Simulation summary

Task: estimate the PBEsol result for PtZnLa2O6 in R-3, No. 148.
Answer: ΔHf -2.27 eV/atom

Q: What does GAM give for the (100) facet of InZnAg2 in I4/mmm, No. 139 (t_film = 6.2 Å) (remark: doubtful)?
A: The N(E) within ~0.2 eV of EF is 0.477 states/eV per atom.

Task: estimate the r²SCAN result for Fe25Al2 in R-3m, No. 166 (dopants on mutually distant sites).
Answer: minimum distance between the two aluminum atoms 4.473 angstrom

Q: What does r²SCAN give for a two-dimensional (2D) nanosheet of ordered CoTeCl0.5Br0.5 in Pmm2, No. 25 (2 ML)?
A: The magnetic moment per atom is 0.05 μB/atom.

Q: What does vdW-DF2 give for the (001) facet of AlCu5Ni6 in Immm, No. 71 (t_film = 16.0 Å)?
A: The workfunction is 5.18 eV.

Task: estimate the HISS result for the (100) facet of ordered Mg0.4Hg0.2Zn0.4Te in Imm2, No. 44 (t_film = 8.9 Å).
Answer: ionization potential 6.15 eV

Task: estimate the HSE06 result for a S atom occupying a Sb lattice site (S_Sb) (site 4 of 4) in ordered Ga0.375Al0.625As0.5Sb0.5 in R3m, No. 160 (1-in-12 replacement).
Answer: computed maximum gap around the Fermi energy 0.552 eV and computed energy gap between occupied and unoccupied states 0.000 eV

Task: estimate the LDA result for Ag2RuS2F4 in C2/m, No. 12.
Answer: N(E) within ~0.4 eV of EF 0.416 states/eV per atom, spin polarization P close to the Fermi level -37.18 % and maximum site-projected spin moment 0.805 μ_B

Q: What does sX-LDA give for the (110) surface of BaI2O6 in C2/c (12.3 Å film)?
A: The electron affinity χ is 2.71 eV.

Task: estimate the PBEsol result for a neutral B vacancy (site 2 of 3) in Fe3B7O13Cl in R3c (48-atom cell).
Answer: cell spin magnetic moment 27 μ_B and maximum site-projected spin moment 3.546 μ_B

Task: estimate the OFR2 result for Cu9Sc2Ca in C2/m, No. 12 (remark: doubtful: the k-mesh, or the interpolation on it, may be too coarse).
Answer: N(E) within ~0.4 eV of EF 0.605 states/eV per atom

Q: What does HSE06 give for stannite-type CdCu2GeTe4 (remark: doubtful)?
A: The computed maximum gap around the Fermi energy is 0.709 eV.

Task: estimate the PBEsol result for the (110) facet of MoTiSi4 in C2/m, No. 12 (t_film = 10.1 Å).
Answer: computed energy gap 0.00 eV

Task: estimate the r²SCAN result for the (10-11) surface of PdAu2Zn2 in R-3m (10.8 Å film).
Answer: specific surface energy 1.29 J m-2

Q: What does PBEsol give for a Bi atom occupying a Si lattice site (Bi_Si) in Nb3Si2 in P4/mbm, No. 127 (1-in-12 replacement)?
A: The N(E) within ~0.4 eV of EF is 0.609 states/eV per atom.

Task: estimate the r2SCAN-L result for a Ta atom occupying a Nb lattice site (Ta_Nb) (site 8 of 8) in ordered NbAs0.375P0.625 in Pmm2, No. 25 (6.25% Ta substitution).
Answer: N(E) within ~0.4 eV of EF 0.282 states/eV per atom